Computed values

r²SCAN + transition-state theory gives H interstitial in amorphous In-Sn-Zn-O (In:Sn:Zn = 4:1:1) (150-atom sample no. 6) (remark: a learned potential made the glass; the activation energy is too high, to judge by measurements on In-Ga-Zn oxides) an activation energy of the defect's diffusivity (charge +1, 100 to 400 °C) of 1.39 eV and a log10 of the diffusivity's Arrhenius prefactor in cm²/s (charge +1, 100 to 400 °C) of -1.1.